Crystal & Space group & System & Theory & Remark & Result \\
\hline
In₂PAs & P3m1, trigonal & neutral vacancy on the arsenic sublattice (site 1 of 4), 48-atom host supercell & r²SCAN+D3(BJ)-ATM & doubtful: the moment doesn't fit the electron count, so bands are partly filled on this k-mesh & theoretical E_gap (HOMO-LUMO) 0.000 eV \\
(010)-oriented HgZn₄S₃Se₂ surface & Imm2, orthorhombic & t_film = 7.9 Å & HISS+SOC & - & conduction band minimum below the vacuum level 3.75 eV \\
ZrReSe₄ & P-1, triclinic & neutral selenium interstitial, 36-atom cell, μi = μi(pure element) & PET-OMat-S (machine-learned potential) & doubtful: it includes the strain energy of another functional's geometry & E_form 1.85 eV \\
(100)-oriented AgIBr₂ surface & C2/m, monoclinic & t_film = 11.0 Å & HSE06 & - & surface energy 0.03 J/m² \\
La2Au3GaAl4 & P-4m2 & neutral La vacancy, 30-atom cell & r2SCAN & - & avg. 1NN radial relaxation around the defect (+ outward, − inward) -0.015 Å; maximum host-atom displacement 0.115 Å \\
(110)-oriented In₂GaAs₃ surface & C222₁, orthorhombic & t_film = 5.7 Å & HSEsol & - & conduction band minimum below the vacuum level 3.93 eV \\
Ba₂Au₃Ge & Pmm2, orthorhombic & palladium on the gold site (next to 3 Au), 4.17% Pd doping & r²SCAN+SOC & - & density of states N(E) averaged over approximately EF ± 0.4 eV 0.494 states/eV per atom \\
(100)-oriented Zn₅SeTe₄ surface & I-4m2, tetragonal & t_film = 6.4 Å & HISS & - & ionisation energy 6.01 eV \\